Computed values

formula  case  theory  remark  result
alpha-Si3N4  Rh_Si, 6c site, 4-fold coordinated by nitrogen, average site–N distance 1.74 Å  DD-RSH-CAM  -  FWHM at room temperature of the luminescence from hole capture by a centre of charge -2 0.71 eV
β-SiC  Y_Si  DD-RSH-CAM  this method missed its lab check on levels  free-to-bound emission linewidth at room temperature (electron capture in charge state 0) 0.52 eV